First-principles data

CCHCHCCHC* dissociation into CHCHCCHC* and C* on Mo/Si-terminated t-MoSi2(110)
functional: harmonic transition-state theory on r2SCAN+rVV10//rev-vdW-DF2
remark: the same calculation in rev-vdW-DF2 missed its lab check on barriers; the barrier may be too low, as DFT didn't follow the whole path
200 °C forward rate constant, log10(k/s⁻¹): -4.1
300 °C forward rate constant, log10(k/s⁻¹): -1.1
400 °C forward rate constant, log10(k/s⁻¹): 1.0
log10(k_rev/s⁻¹) at 300 °C, per site at unit coverages: 1.5

reaction Ni(tmeda)Cl2* → NiCl2* + tmeda* on Al/Ni-terminated NiAl(110) precovered with 3.0 CH3CH(CH2)CH3 per nm², 1.64 nm² cell, tmeda: tetramethylethylenediamine
functional: harmonic transition-state theory on optB88-vdW//rev-vdW-DF2
remark: the same calculation in rev-vdW-DF2 missed its lab check on clean surfaces' barriers; the path may rise further; only an estimate, as no saddle converged; may be too fast, as any rise to the separated fragments isn't counted
200 °C forward rate constant, log10(k/s⁻¹): 5.0
300 °C forward rate constant, log10(k/s⁻¹): 6.3
400 °C forward rate constant, log10(k/s⁻¹): 7.2

step in which adsorbed MoO2Br2 and adsorbed SiI3 react to give adsorbed MoO2Br and adsorbed SiBrI3 on Si-terminated Mo5Si3(110)
functional: harmonic transition-state theory on rev-vdW-DF2
remark: this method missed its lab check on barriers; close to its periodic image, so may depend on the cell's size; the barrier may be far too high, as the top wasn't joined to the reactant; no saddle, as the path falls straight to the products
200 °C forward rate constant per site at unit coverages, log10(k/s⁻¹): 7.1
300 °C forward rate constant per site at unit coverages, log10(k/s⁻¹): 8.2
400 °C forward rate constant per site at unit coverages, log10(k/s⁻¹): 9.0
log10(k_rev/s⁻¹) at 300 °C, per site at unit coverages: 5.1

reaction Ru(acac)2(CO)2* + H* → Ru(acac)(CO)2* + Hacac* on Ru(10-11), Hacac: acetylacetone (enol), acac: acetylacetonate
functional: harmonic transition-state theory on optB88-vdW//rev-vdW-DF2
remark: the same calculation in rev-vdW-DF2 missed its lab check on barriers; the path may rise further; the barrier may be far too high, as the path may not begin at the reactant's lowest pose; only an estimate, as no saddle converged
200 °C forward rate constant per site at unit coverages, log10(k/s⁻¹): -3.6
300 °C forward rate constant per site at unit coverages, log10(k/s⁻¹): -0.5
400 °C forward rate constant per site at unit coverages, log10(k/s⁻¹): 1.7
log10(k_rev/s⁻¹) at 300 °C, per site at unit coverages: -3.9